DFT results

[r²SCAN+rVV10] C14H14O2 in P-1: modulus of rigidity = 3.9 GPa, elastic modulus (E) = 10.5 GPa, Poisson coefficient = 0.35, ρ = 1.40 g cm⁻³, bulk modulus = 11.7 GPa, universal anisotropic index = 7.8